crystal & space group & method & result \\
\hline
MgSi24As28 & C2/m & HSE06 hybrid DFT & calculated minimum direct band gap 0.84 eV \\
Ga₂IrLiMg₃Pt & P4̄m2 & r2SCAN+rVV10 & mass per unit volume 8.33 g/cm^3; ΔE vs. competing phases 74 meV/atom; cohesive energy 3.87 eV atom⁻¹; Fermi-level density of states 0.35 per eV per atom \\
Co₂F₂O₃Te & Pnma & r2SCAN+U & mass per unit volume 5.47 g/cm^3; ΔE vs. competing phases -21 meV/atom \\
Ga₂IrLi & Fm3̄m & r2SCAN+rVV10 & bulk modulus B 147 GPa \\
akimotoite (MgSiO3) & R-3 & a fit to the RPA's screening (on r2SCAN's bands) & inverse screening length 1.53 Å⁻¹ \\
Cu₄Dy₄K₂S₉ & C2/m & r2SCAN meta-GGA & mass per unit volume 5.26 g/cm^3; ΔE vs. competing phases 2 meV/atom \\
Ba2As2O7 & P-1 & derived from a search for surface states (r2SCAN) & surface-to-bulk band gap ratio (semilocal DFT) 95 % \\
Pb2ZnSeF4 & Imm2 & r2SCAN meta-GGA & shear modulus G 22 GPa; tensile modulus 58 GPa \\